Experiment gives Na2ZrO3 (C2/c) a density of 4 g/cm³. Calculations on sodium metazirconate (Na₂ZrO₃) in C2/m with r2SCAN+rVV10 yield a crystal density of 4.18 g/cm^3, an E_compound − E_competing phases of -173 meV atom⁻¹ and a crystal binding energy relative to isolated atoms of 5.65 eV/atom.

Calculations on Li2ZnGeO4 in Pc with r2SCAN+rVV10 yield a crystal density of 4.21 g/cm^3, an E_compound − E_competing phases of -21 meV atom⁻¹ and a crystal binding energy relative to isolated atoms of 4.62 eV/atom.

With r²SCAN, we obtain for Rh₂CuH₂ in I4/mmm a crystal density of 10.22 g/cm^3, a crystal binding energy relative to isolated atoms of 3.84 eV/atom and a density of states at the Fermi energy of 0.674 per eV per atom.

With r2SCAN+rVV10, we obtain for TlOCl in Pmmn a crystal density of 6.78 g/cm^3, an E_compound − E_competing phases of -1 meV atom⁻¹ and a crystal binding energy relative to isolated atoms of 3.06 eV/atom.

In the lab, Tl4V2O7 (phase not stated) shows a density of 8.21 g/cm³ (292 K). Calculations on thallium pyrovanadate (Tl₄V₂O₇) in R3̄m with r2SCAN+rVV10 yield a crystal density of 5.98 g/cm^3, an E_compound − E_competing phases of 86 meV atom⁻¹ and a crystal binding energy relative to isolated atoms of 4.82 eV/atom.

Measurements on AlO(OH) (diaspore, Pnma) find a density of 3.44 g/cm³ (single crystal). With r2SCAN+rVV10, we obtain for aluminum oxide hydroxide (AlO(OH)) in R3m a crystal density of 3.19 g/cm^3 and a crystal binding energy relative to isolated atoms of 5.47 eV/atom.

Calculations on zirconium nitride bromide (ZrNBr) in P4/mmm with r2SCAN+rVV10 yield a crystal density of 4.79 g/cm^3, an E_compound − E_competing phases of 1243 meV atom⁻¹, a crystal binding energy relative to isolated atoms of 4.79 eV/atom and a density of states at the Fermi energy of 0.27 per eV per atom.

With r²SCAN, we obtain for sodium aluminum bromide (NaAlBr₄) in I4₁/a a crystal density of 2.97 g/cm^3, an E_compound − E_competing phases of 33 meV atom⁻¹ and a crystal binding energy relative to isolated atoms of 3.13 eV/atom.

With r²SCAN, we obtain for CdSnS₂ in R3̄m a crystal density of 5.45 g/cm^3.

With r²SCAN, we obtain for D022 NbPd₃ in I4/mmm a crystal density of 11.21 g/cm^3, an E_compound − E_competing phases of -41 meV atom⁻¹, a crystal binding energy relative to isolated atoms of 5.12 eV/atom and a density of states at the Fermi energy of 0.46 per eV per atom.

Measurements on Ru2P (Pnma) find a density of 9.855 g/cm³ (x-ray). Calculations on diruthenium phosphide (Ru₂P) in Pnma (spin polarization neglected) with r²SCAN yield a crystal density of 9.82 g/cm^3, a crystal binding energy relative to isolated atoms of 5.77 eV/atom and a density of states at the Fermi energy of 0.674 per eV per atom.

Calculations on YMgAu₂ in Fm3̄m with r²SCAN yield a crystal density of 10.27 g/cm^3, an E_compound − E_competing phases of 9 meV atom⁻¹, a crystal binding energy relative to isolated atoms of 3.98 eV/atom and a density of states at the Fermi energy of 0.47 per eV per atom.

Calculations on RbLiBeF4 in F-43m with r²SCAN yield a crystal density of 2.60 g/cm^3 and an E_compound − E_competing phases of 29 meV atom⁻¹.

Calculations on ReO₂F in P4/mmm with r2SCAN+rVV10 yield a crystal density of 7.05 g/cm^3, an E_compound − E_competing phases of 100 meV atom⁻¹, a crystal binding energy relative to isolated atoms of 5.48 eV/atom and a density of states at the Fermi energy of 0.29 per eV per atom.

Calculations on Na₂MgSiS₄ in Pc with PBEsol yield a crystal density of 2.00 g/cm^3.

With r2SCAN+rVV10, we obtain for PbFCl-type calcium chloride fluoride a crystal density of 3.11 g/cm^3, an E_compound − E_competing phases of -44 meV atom⁻¹ and a crystal binding energy relative to isolated atoms of 5.07 eV/atom.

Calculations on Mg₂WRe₂O₁₂ in P2₁/c with r²SCAN yield a crystal density of 4.61 g/cm^3, an E_compound − E_competing phases of 29 meV atom⁻¹ and a crystal binding energy relative to isolated atoms of 5.80 eV/atom.

Calculations on Sr₂AgPI₂ in P3̄m1 with r2SCAN+rVV10 yield a crystal density of 4.78 g/cm^3 and a crystal binding energy relative to isolated atoms of 3.64 eV/atom.

Calculations on Bi₂ZrB₂O₈ in R3̄m with r2SCAN+rVV10 yield a crystal density of 7.97 g/cm^3, an E_compound − E_competing phases of 195 meV atom⁻¹ and a crystal binding energy relative to isolated atoms of 5.83 eV/atom.

With r²SCAN, we obtain for KRa2LaO4 in Cmmm a crystal density of 6.77 g/cm^3, an E_compound − E_competing phases of 19 meV atom⁻¹ and a crystal binding energy relative to isolated atoms of 5.06 eV/atom.

Calculations on CHPO in Pmn2₁ with r²SCAN yield a crystal density of 2.75 g/cm^3, an E_compound − E_competing phases of 160 meV atom⁻¹ and a crystal binding energy relative to isolated atoms of 4.71 eV/atom.

Calculations on CsTlTeO3 in P21/c with r2SCAN+rVV10 yield a crystal density of 6.14 g/cm^3, an E_compound − E_competing phases of 28 meV atom⁻¹ and a crystal binding energy relative to isolated atoms of 3.68 eV/atom.

In experiments on AgI (P63mc), the density is 5.68 g/cm³ (iodyrite). In experiments on AgI (phase not stated), the cohesive energy is 109 kcal/mol. Calculations on beta-silver(I) iodide in P6₃mc with r2SCAN+rVV10 yield a crystal density of 5.63 g/cm^3, an E_compound − E_competing phases of 22 meV atom⁻¹ and a crystal binding energy relative to isolated atoms of 2.56 eV/atom.

In the lab, GeS2 (orthorhombic, Fdd2) shows a density of 2.94 g/cm³ (287 K). In the lab, GeS2 (phase not stated) shows a cohesive energy of 3.63 eV per atom (heats of formation). Calculations on germanium(IV) sulfide (GeS₂) in I4̄2d with r²SCAN yield a crystal density of 3.12 g/cm^3, an E_compound − E_competing phases of 7 meV atom⁻¹ and a crystal binding energy relative to isolated atoms of 3.66 eV/atom.